single Rh adatom on Rh(111) with 25% of the surface-layer atoms replaced by Pb; r2SCAN+rVV10 (remark: this method missed its lab check on metal adatoms; the slab's magnetism may be an artefact; the added element's arrangement is assumed); adsorption energy referenced to the isolated gas-phase atom (negative if bound): -4.007 eV
a-InGaO (In:Ga = 1:1), metal with a share of the trapped electrons at interstitial H (charge -1; with two electrons trapped on metals); HSE06 on r2SCAN geometries (remark: such values missed their lab check, which had only other elements; a learned potential made the glass; some sites may ionize in a larger cell; some sites aren't minima in HSE06; most sites include a lasting rearrangement of the glass; most sites are probably less stable than at charge +1); mean abs(C_Q) of ¹¹⁵In bonded to 5 O (8 sites): 272 MHz